First-principles data

formula & symmetry & functional & result \\
\hline
Na4YNp3Se8 & R-3m & r²SCAN+rVV10 & conduction-band density-of-states effective mass 0.63 mₑ; N_c at 300 K 1.3e+19 per cm³; ΔE to next CB (same spin) 0.01 eV; energy of the opposite-spin conduction band minimum above the CBM 0.42 eV; m_h 1.3 mₑ; DOS effective mass m*_DOS (holes) 2.1 mₑ \\
Rb2NdYSe4 & P2/m, no. 10 & r²SCAN+rVV10 & conduction-band density-of-states effective mass 1.2 mₑ; N_c at 300 K 3.2e+19 per cm³; ΔE to next CB 0.02 eV; m_h 0.74 mₑ; DOS effective mass m*_DOS (holes) 1.4 mₑ; hole effective density of states (Nv) at 300 K 4.3e+19 per cm³ \\
NaLiSbCl6 & P-31c, no. 163 & r²SCAN+rVV10 & conduction-band density-of-states effective mass 0.98 mₑ; N_c at 300 K 2.5e+19 per cm³; ΔE to next CB (same spin) 0.04 eV; energy of the opposite-spin conduction band minimum above the CBM 3.68 eV; m_h 17 mₑ; DOS effective mass m*_DOS (holes) 17 mₑ \\
NaErS2 & R-3m, no. 166 & DFT (r2SCAN) & conduction-band density-of-states effective mass 1.4 mₑ; N_c at 300 K 4.1e+19 per cm³; ΔE to next CB 2.78 eV; m_h 0.94 mₑ; DOS effective mass m*_DOS (holes) 1.9 mₑ; hole effective density of states (Nv) at 300 K 6.5e+19 per cm³ \\
C10H16O2 & P21, no. 4 & r²SCAN+rVV10 & conduction-band density-of-states effective mass 6.5 mₑ; N_c at 300 K 4.1e+20 per cm³; ΔE to next CB 0.00 eV; m_h 15 mₑ; DOS effective mass m*_DOS (holes) 21 mₑ; hole effective density of states (Nv) at 300 K 2.4e+21 per cm³ \\
RbInSnCl6 & P312, no. 149 & r²SCAN+rVV10 & conduction-band density-of-states effective mass 1.1 mₑ; N_c at 300 K 2.8e+19 per cm³; ΔE to next CB 0.85 eV; m_h 9.7 mₑ; DOS effective mass m*_DOS (holes) 9.9 mₑ; hole effective density of states (Nv) at 300 K 7.8e+20 per cm³ \\
K2Ni3Se4 & Fddd & DFT (r2SCAN) & conduction-band density-of-states effective mass 3.1 mₑ; N_c at 300 K 1.4e+20 per cm³; ΔE to next CB 0.10 eV; m_h 1.5 mₑ; DOS effective mass m*_DOS (holes) 3.6 mₑ; hole effective density of states (Nv) at 300 K 1.7e+20 per cm³ \\
CaCoF5 & C2/m, no. 12 & r²SCAN+U & conduction-band density-of-states effective mass 26 mₑ; N_c at 300 K 3.3e+21 per cm³; ΔE to next CB (same spin) 0.00 eV; m_h 4.3 mₑ; DOS effective mass m*_DOS (holes) 13 mₑ; hole effective density of states (Nv) at 300 K 1.2e+21 per cm³ \\
K2Ca2PoO6 & C2/m, no. 12 & DFT (r2SCAN) & conduction-band density-of-states effective mass 0.85 mₑ; N_c at 300 K 2e+19 per cm³; ΔE to next CB 3.83 eV; m_h 4.6 mₑ; DOS effective mass m*_DOS (holes) 5.6 mₑ; hole effective density of states (Nv) at 300 K 3.3e+20 per cm³ \\
monoclinic potassium hexafluoroyttrate & - & DFT (r2SCAN) & conduction-band density-of-states effective mass 0.58 mₑ; N_c at 300 K 1.1e+19 per cm³; ΔE to next CB 1.58 eV; m_h 24 mₑ; DOS effective mass m*_DOS (holes) 22 mₑ; hole effective density of states (Nv) at 300 K 2.5e+21 per cm³ \\
CsPrP4O12 & P21, no. 4 & DFT (r2SCAN) & conduction-band density-of-states effective mass 0.57 mₑ; N_c at 300 K 1.1e+19 per cm³; ΔE to next CB 0.61 eV; m_h 20 mₑ; DOS effective mass m*_DOS (holes) 22 mₑ; hole effective density of states (Nv) at 300 K 2.5e+21 per cm³ \\
LiUN2 & I41/amd, no. 141 & DFT (r2SCAN) & conduction-band density-of-states effective mass 11 mₑ; N_c at 300 K 8.7e+20 per cm³; ΔE to next CB (same spin) 0.00 eV; m_h 1.6 mₑ; DOS effective mass m*_DOS (holes) 3.8 mₑ; hole effective density of states (Nv) at 300 K 1.9e+20 per cm³ \\
C10H16Cl2N4O3 & P-1, no. 2 & r²SCAN+rVV10 & conduction-band density-of-states effective mass 10 mₑ; N_c at 300 K 8.1e+20 per cm³; ΔE to next CB 0.03 eV; m_h 10 mₑ; DOS effective mass m*_DOS (holes) 12 mₑ; hole effective density of states (Nv) at 300 K 1e+21 per cm³ \\
Pb2Br3F & C2/m & r²SCAN+rVV10 & conduction-band density-of-states effective mass 0.76 mₑ; N_c at 300 K 1.7e+19 per cm³; ΔE to next CB 0.62 eV; m_h 1.7 mₑ; DOS effective mass m*_DOS (holes) 1.9 mₑ; hole effective density of states (Nv) at 300 K 6.4e+19 per cm³ \\
BaScPuO6 & P-31c & DFT (r2SCAN) & conduction-band density-of-states effective mass 16 mₑ; N_c at 300 K 1.6e+21 per cm³; ΔE to next CB (same spin) 0.00 eV; energy of the opposite-spin conduction band minimum above the CBM 0.16 eV; m_h 3.3 mₑ; DOS effective mass m*_DOS (holes) 2.1 mₑ \\
Tl2CaCl3F & Immm, no. 71 & r²SCAN+rVV10 & conduction-band density-of-states effective mass 1.3 mₑ; N_c at 300 K 3.7e+19 per cm³; ΔE to next CB 0.68 eV; m_h 0.88 mₑ; DOS effective mass m*_DOS (holes) 1.5 mₑ; hole effective density of states (Nv) at 300 K 4.6e+19 per cm³ \\
Ba2NiH6 & Cmce & DFT (r2SCAN) & conduction-band density-of-states effective mass 1.5 mₑ; N_c at 300 K 4.5e+19 per cm³; ΔE to next CB 0.00 eV; m_h 1.5 mₑ; DOS effective mass m*_DOS (holes) 16 mₑ; hole effective density of states (Nv) at 300 K 1.6e+21 per cm³ \\
CaFe2O4 (calcium ferrite) & Cmcm, no. 63 & r²SCAN+U & conduction-band density-of-states effective mass 4.2 mₑ; N_c at 300 K 2.2e+20 per cm³; ΔE to next CB (same spin) 0.00 eV; m_h 2.6 mₑ; DOS effective mass m*_DOS (holes) 6.3 mₑ; hole effective density of states (Nv) at 300 K 4e+20 per cm³ \\
C8H10CuN8O6 & P-1, no. 2 & r²SCAN+rVV10 & conduction-band density-of-states effective mass 16 mₑ; N_c at 300 K 1.6e+21 per cm³; ΔE to next CB (same spin) 1.48 eV; energy of the opposite-spin conduction band minimum above the CBM 1.48 eV; m_h 39 mₑ; DOS effective mass m*_DOS (holes) 13 mₑ \\
K2Li2PaS4 & C2/m & DFT (r2SCAN) & conduction-band density-of-states effective mass 9.9 mₑ; N_c at 300 K 7.8e+20 per cm³; ΔE to next CB (same spin) 0.15 eV; DOS effective mass m*_DOS (holes) 27 mₑ; hole effective density of states (Nv) at 300 K 3.5e+21 per cm³; ΔE to next VB (same spin) 2.14 eV \\
C10H18CdN4O8 & C2/m, no. 12 & r²SCAN+rVV10 & conduction-band density-of-states effective mass 7.0 mₑ; N_c at 300 K 4.7e+20 per cm³; ΔE to next CB 0.00 eV; m_h 5.2 mₑ; DOS effective mass m*_DOS (holes) 7.3 mₑ; hole effective density of states (Nv) at 300 K 5e+20 per cm³ \\
K6FeF12 & R-3, no. 148 & r²SCAN+U & conduction-band density-of-states effective mass 5.2 mₑ; N_c at 300 K 3e+20 per cm³; ΔE to next CB (same spin) 0.03 eV; DOS effective mass m*_DOS (holes) 19 mₑ; hole effective density of states (Nv) at 300 K 2e+21 per cm³; ΔE to next VB (same spin) 0.00 eV \\
SrTiTeO6 & P312, no. 149 & DFT (r2SCAN) & conduction-band density-of-states effective mass 1.1 mₑ; N_c at 300 K 2.9e+19 per cm³; ΔE to next CB 1.10 eV; m_h 6.7 mₑ; DOS effective mass m*_DOS (holes) 14 mₑ; hole effective density of states (Nv) at 300 K 1.3e+21 per cm³ \\
LaScMoO6 & P312, no. 149 & DFT (r2SCAN) & conduction-band density-of-states effective mass 3.2 mₑ; N_c at 300 K 1.4e+20 per cm³; ΔE to next CB 0.16 eV; m_h 2.7 mₑ; DOS effective mass m*_DOS (holes) 6.3 mₑ; hole effective density of states (Nv) at 300 K 4e+20 per cm³ \\
K3LaTb2Se6 & C2/m, no. 12 & r²SCAN+rVV10 & conduction-band density-of-states effective mass 1.4 mₑ; N_c at 300 K 4.1e+19 per cm³; ΔE to next CB 0.33 eV; m_h 0.82 mₑ; DOS effective mass m*_DOS (holes) 1.5 mₑ; hole effective density of states (Nv) at 300 K 4.5e+19 per cm³ \\
C11H13ClN2O5S & P-1, no. 2 & r²SCAN+rVV10 & conduction-band density-of-states effective mass 8.6 mₑ; N_c at 300 K 6.3e+20 per cm³; ΔE to next CB 0.06 eV; m_h 11 mₑ; DOS effective mass m*_DOS (holes) 8.4 mₑ; hole effective density of states (Nv) at 300 K 6.1e+20 per cm³ \\
C6H6O7 & P212121, no. 19 & r²SCAN+rVV10 & conduction-band density-of-states effective mass 9.1 mₑ; N_c at 300 K 6.9e+20 per cm³; ΔE to next CB 0.00 eV; m_h 14 mₑ; DOS effective mass m*_DOS (holes) 13 mₑ; hole effective density of states (Nv) at 300 K 1.1e+21 per cm³ \\
La5AgS8 & I-4, no. 82 & DFT (r2SCAN) & conduction-band density-of-states effective mass 0.93 mₑ; N_c at 300 K 2.2e+19 per cm³; ΔE to next CB 0.25 eV; m_h 1.3 mₑ; DOS effective mass m*_DOS (holes) 3.1 mₑ; hole effective density of states (Nv) at 300 K 1.4e+20 per cm³ \\
Mg5P8 & C2/m, no. 12 & DFT (r2SCAN) & conduction-band density-of-states effective mass 0.48 mₑ; N_c at 300 K 8.3e+18 per cm³; ΔE to next CB 0.58 eV; m_h 0.58 mₑ; DOS effective mass m*_DOS (holes) 1.2 mₑ; hole effective density of states (Nv) at 300 K 3.3e+19 per cm³ \\
CaBiGaO5 & C2/c, no. 15 & DFT (r2SCAN) & conduction-band density-of-states effective mass 0.39 mₑ; N_c at 300 K 6.1e+18 per cm³; ΔE to next CB 1.93 eV; m_h 3.0 mₑ; DOS effective mass m*_DOS (holes) 3.8 mₑ; hole effective density of states (Nv) at 300 K 1.9e+20 per cm³ \\
C14H8Br2N2O2Re & P-1 & r²SCAN+rVV10 & conduction-band density-of-states effective mass 17 mₑ; N_c at 300 K 1.7e+21 per cm³; ΔE to next CB (same spin) 0.84 eV; m_h 19 mₑ; DOS effective mass m*_DOS (holes) 9.8 mₑ; hole effective density of states (Nv) at 300 K 7.7e+20 per cm³ \\
Na3NdTm2Te6 & C2/m, no. 12 & r²SCAN+rVV10 & conduction-band density-of-states effective mass 1.3 mₑ; N_c at 300 K 3.6e+19 per cm³; ΔE to next CB 0.29 eV; m_h 0.53 mₑ; DOS effective mass m*_DOS (holes) 1.0 mₑ; hole effective density of states (Nv) at 300 K 2.5e+19 per cm³ \\